Compound & Space group & Case & Theory & Remark & Result \\
\hline
dissociation of adsorbed CH$_{3}$OH into adsorbed CH$_{2}$OH and H on Ru(0001) with 1.9 preadsorbed Cp ligands per nm² & - & periodic surface cell of 1.59 square nanometres & r²SCAN+rVV10//rev-vdW-DF2 & the same calculation in rev-vdW-DF2 missed its lab check on clean surfaces' barriers; the clean surface's cell may differ in width & change in transition-state energy from the clean surface, with both energies relative to the gas 0.22 eV \\
gaseous TaCl4(NiPr2)⁺ & - & doublet, cation of: tetrachloro(diisopropylamido)tantalum & ωB97X-D3(BJ) & the ion is at best metastable & Hirshfeld charge on Ta 0.65 e; minimum Hirshfeld atomic charge q(Cl) -0.08 e; most positive chlorine Hirshfeld atomic charge 0.00 e; Hirshfeld group charge of the N(i-Pr)₂ ligand 0.51 e; Hirshfeld spin population on the Ta atom -0.01; min. Hirshfeld spin on one Cl atom 0.00 \\
bare AlN(10-10) & - & ordered monolayer of the sulfonic acid C12H26O3S (R-SO3H → RSO3* + H*, R = dodecyl, H* on a surface anion), 4.32 molecules per nm², 2 per cell & rev-vdW-DF2 & this kind of calculation missed its lab check; such changes were mostly too negative & Φ$_{coated}$ − Φ$_{uncoated}$ (step in E$_{vac}$ at zero band bending) -0.61 eV \\
Ni3Si & Pm-3m & dissolved Ir, rich limits set by the pure elements or spontaneous vacancies, ignoring other compounds & optB86b-vdW on r²SCAN geometries & not checked against measurements & activation energy for interstitial diffusion at equilibrium under Ni-rich conditions, referenced to the most stable site 4.41 eV; activation energy for interstitial diffusion at equilibrium under Si-rich conditions, referenced to the most stable site 5.01 eV \\
the aqueous cleavage of the Si-Si bond of Si(OH)F-Si on an edge of a ten-atom cage cut from silicon and capped with H, as on a (100) face (a cluster model of silicon) by F⁻ with NH4⁺ & - & 3 further explicit waters, etchant at 1 mol/L, its parts already together, associative path & ωB97M-V/SMD//B3LYP-D4 & this method missed its lab check; in ωB97M-V/SMD it lies below a neighboring minimum, so is no barrier from that side & G$_{rel}$ of the 1st TS (forming Si–F bond, 25 °C, zero at separated reactants) 12.8 kJ mol⁻¹ \\
amorphous In-Ga-Zn oxide (In:Ga:Zn = 1:2:1) & - & O atom (bonded to 1 In, 1 Ga and 1 Zn; 2.70 Å from the defect) at interstitial H (charge -1; as a hydroxyl; nearest metals Ga at 2.4 Å, Ga at 2.5 Å, In at 3.1 Å, Ga at 3.3 Å and Ga at 3.3 Å) & r²SCAN & not checked against measurements; a learned potential made the glass; metals trap two of the electrons, and in HSE06 such forms are almost never as stable as charge +1; includes a lasting rearrangement of the glass; without the cell's charged background, about 0.2 eV higher per unit of positive charge; with the core hole its sign may differ & initial-state O 1s core-level binding energy shift relative to the O average in the defect-free film -0.42 eV; O 1s BE shift (initial state only, same atom, defective minus pristine) -0.02 eV \\
alpha-aluminum oxide & R$\bar{3}$c & zinc at the aluminum position complexed with carbon at the oxygen position (Zn$_\text{Al}$–C$_\text{O}$), charge -1, spin 1, about C1 symmetry, nucleus: Al with 5 O at 1.86 to 1.97 Å and 1 C at 2.07 Å, 2.07 Å from the atom with the most spin & HSE06 & - & aluminum-27 nuclear quadrupole coupling eQV_zz/h -3.63 MHz; nuclear quadrupole coupling asymmetry η 0.55; net spin within the atom's Voronoi cell 0.060 electrons; site-projected net spin of s character (PAW sphere) 0.009 electrons; net p-electron spin within the atom's projector augmented-wave sphere 0.020 electrons; integrated d spin density inside the atomic PAW sphere 0.013 electrons \\
clean ($\bar{1}$11) surface of HfO$_{2}$ in the monoclinic phase & - & band of the C-H stretch of CH3 bonded to N (the higher in wavenumber of 2 such; one mode per cell) at the reacting site after the step SiMe2(NMe2)2 → SiMe2(NMe2)* + NMe2*, slab model with a cell area of 1.3 nm² & PBEsol & such values missed their lab check in r2SCAN+rVV10; the product may have lower forms & ω$_{harm}$ 3032 cm^-1 \\